Simulation summary

At the optB86b-vdW level, PtSSe (Se/Pt/S, bottom to top) atop monolayer PtS2, AbC AcB stacking (anion positions in capital letters, lowest plane first, strained to remove the lattice mismatch) (remark: not checked against measurements) shows a potential step (top vacuum minus bottom vacuum) of -412.4 mV, an interlayer shear mode frequency in the rigid-layer approximation of 20.5 cm⁻¹ and a layer-breathing mode (LBM) frequency for rigid layers of 29.1 cm⁻¹. At the TASK on r2SCAN geometries level, Zn2SnO4 (P4122) with 12.5% Sb substitution for Zn (3.1×10²¹ cm⁻³) (neutral dopants periodically arranged on sites of symmetry 2 with 4-fold oxygen coordination, undoped lattice constants from r2SCAN, SOC omitted) (remark: not checked against measurements) shows a doping-induced valence band edge shift (aligned at the host cores) of -0.077 eV, a remaining spectral weight at the top of the valence band of 87 %, a percentage contribution of antimony to the valence band maximum (VBM) of 0.5 %, a shift of the conduction band minimum on doping, referenced to the host atomic cores of 0.505 eV, a conduction-band-edge spectral weight after doping of 58 % and a Sb character of the CBM of 10 %. According to RPBE at r2SCAN's lattice, a nearest-neighbor Si_In–O_i pair in bixbyite In2O3 (Ia-3, #206) (charge +2, C1 symmetry, local vibrational mode: the 3rd highest of 5) (remark: its lab check passed, but had no case like this) has a harmonic frequency of 672 cm⁻¹. According to r2SCAN with HSE06 band edges, the Bi_Zn defect in ordered Mg0.5Zn0.5O (Pmc21, #26) (ordered alloy) (remark: an unsure finite-size correction) has a zero-phonon transition energy for electron capture by the q = +2 defect of 3.13 eV, a lattice relaxation energy for electron capture by the +2 charge state of 0.74 eV, an average phonon energy for electron capture in charge state +2 of 70 meV, a S (Huang–Rhys, lower bound) for e⁻ capture at q = +2 of 10.5, a classical energy barrier to non-radiative electron capture by the defect in charge state +2 of 1.94 eV and a free-to-bound emission linewidth at room temperature (electron capture in charge state +2) of 0.57 eV.